MACE-MPA-0 (machine-learned potential) gives Y<sub>5</sub>OSe<sub>4</sub> (I4/m, no. 87) a lowest optical phonon frequency at Γ (imaginary shown as negative) of -164.7 cm⁻¹.
PET-MAD-S 1.6 (machine-learned potential) gives VNbCN (C2/m, no. 12) a lowest optical phonon frequency at Γ (imaginary shown as negative) of 151.8 cm⁻¹.
r²SCAN gives 4H-GeC (P63mc) (-4.5% uniaxial strain along [0001]) a lowest optical phonon frequency at Γ (imaginary shown as negative) of 122.4 cm⁻¹, a mean electronic dielectric constant ε<sub>∞</sub> of 7.426, a static refractive index n(0) averaged over directions of 2.725 and an optical birefringence (extraordinary minus ordinary) of -0.073.
MACE-MPA-0 (machine-learned potential) predicts that CoPd<sub>5</sub>Ni<sub>6</sub> (Pmm2, no. 25) has a lowest optical phonon frequency at Γ (imaginary shown as negative) of 35.73 cm⁻¹.
PET-OMAD-S (machine-learned potential) predicts that MgSbAlTe4 (I-4) has a lowest optical phonon frequency at Γ (imaginary shown as negative) of 37.99 cm⁻¹.
PET-OMat-S (machine-learned potential) predicts that PdNiAu<sub>6</sub> (I4/mmm, no. 139) has a lowest optical phonon frequency at Γ (imaginary shown as negative) of 64.63 cm⁻¹.
MACE-MPA-0 (machine-learned potential) gives PdCoNiSi6 (Imm2) a lowest optical phonon frequency at Γ (imaginary shown as negative) of 78.84 cm⁻¹.
PET-OMAD-S (machine-learned potential) predicts that Cd<sub>4</sub>MgSTe<sub>4</sub> (Cm, no. 8) has a lowest optical phonon frequency at Γ (imaginary shown as negative) of 31.36 cm⁻¹.
MACE-MPA-0 (machine-learned potential) predicts that BaCu<sub>2</sub>GeS<sub>4</sub> (I-42m, no. 121) has a lowest optical phonon frequency at Γ (imaginary shown as negative) of 43.12 cm⁻¹.
GFN1-xTB (tight binding) gives Ga2In4P5As (P3m1) a lowest optical phonon frequency at Γ (imaginary shown as negative) of 27.68 cm⁻¹.
MACE-MPA-0 (machine-learned potential) gives Zr<sub>3</sub>NbCN<sub>3</sub> (P4/mmm, no. 123) a lowest optical phonon frequency at Γ (imaginary shown as negative) of 121.6 cm⁻¹.
HSE06 gives RhTi<sub>4</sub>Al<sub>5</sub> (P4/mmm, no. 123) a lowest optical phonon frequency at Γ (imaginary shown as negative) of 80.73 cm⁻¹.
EAM (force field) predicts that Co4Ni3Pd (P2/m) has a lowest optical phonon frequency at Γ (imaginary shown as negative) of 77.59 cm⁻¹.
HSE06 gives Li<sub>4</sub>RhO<sub>4</sub> (I4/m, no. 87) a lowest optical phonon frequency at Γ (imaginary shown as negative) of 177.4 cm⁻¹.
rVV10 predicts that carbon dioxide (CO<sub>2</sub>) (P4<sub>2</sub>/mnm, no. 136) (under 1.5 GPa pressure) has a lowest optical phonon frequency at Γ (imaginary shown as negative) of 122.0 cm⁻¹.
PBEsol gives TiCoPtAl (F-43m, no. 216) a lowest optical phonon frequency at Γ (imaginary shown as negative) of 134.0 cm⁻¹.
LDA gives Cd<sub>3</sub>Zn<sub>2</sub>Te<sub>5</sub> (I-4m2, no. 119) a lowest optical phonon frequency at Γ (imaginary shown as negative) of 21.66 cm⁻¹.
HSE06 gives MgMn<sub>2</sub>B<sub>2</sub> (I4/mmm, no. 139) (remark: doubtful: it relaxed to a cell whose proportions differ from the given one's by over 8%) a lowest optical phonon frequency at Γ (imaginary shown as negative) of 119.8 cm⁻¹.
PET-MAD-S 1.6 (machine-learned potential) predicts that Sr2PtLi (R3m) has a lowest optical phonon frequency at Γ (imaginary shown as negative) of 68.86 cm⁻¹.
r²SCAN predicts that PdNiCuSn (Pmmm, no. 47) has a lowest optical phonon frequency at Γ (imaginary shown as negative) of 112.0 cm⁻¹.
PET-OMat-S (machine-learned potential) gives AlMo8 (I4/mmm) a lowest optical phonon frequency at Γ (imaginary shown as negative) of 138.2 cm⁻¹.
PBEsol predicts that Mg<sub>2</sub>Cd<sub>2</sub>S<sub>3</sub>Se (Cmm2, no. 35) has a lowest optical phonon frequency at Γ (imaginary shown as negative) of 50.52 cm⁻¹, a mean electronic dielectric constant ε<sub>∞</sub> of 5.270 and a static refractive index n(0) averaged over directions of 2.296.
MACE-MPA-0 (machine-learned potential) predicts that CrNi<sub>6</sub>Al (P4/mmm, no. 123) has a lowest optical phonon frequency at Γ (imaginary shown as negative) of 142.3 cm⁻¹.
PET-OMat-S (machine-learned potential) gives Cd<sub>3</sub>Zn<sub>4</sub>S<sub>3</sub>Te<sub>4</sub> (R3m, no. 160) a lowest optical phonon frequency at Γ (imaginary shown as negative) of 19.44 cm⁻¹.